crystal, method, remark, segregation energy from the same defect in bulk RhAl (negative if bound) [eV]
diffusion of the substitutional Si–Rh-vacancy pair along the Σ3 (111)[1-10] STGB of CsCl-type RhAl, DFT-r2SCAN, not checked against measurements, -2.98